Calculated properties

| Compound | Space group | System | Theory | Remark | Result |
|---|---|---|---|---|---|
| Sr2RuHfO6 | I4/m | point defect F_O (4-fold site), 16.7% F | LDA | doubtful: the average over energy may be far from the value at the Fermi level itself, and can even change the other way | D(E) averaged from about 0.4 eV below to about 0.4 eV above EF 0.352 states/eV per atom; spin polarisation in the vicinity of the Fermi level -46.14 % |
| Sr2TiTaO6 | P4/mmm | neutral point defect H_i, 30-atom cell | r2SCAN | - | D(E) averaged from about 0.4 eV below to about 0.4 eV above EF 0.211 states/eV per atom |